Simulation summary

At the r2SCAN+rVV10 level, Sr2MgAu3Sb4 (P-4m2) shows a Mg quadrupolar coupling constant C$_{Q}$ (absolute value) of 3.34 MHz and a highest zero-field quadrupole resonance frequency of the Mg nuclei of 1.00 MHz.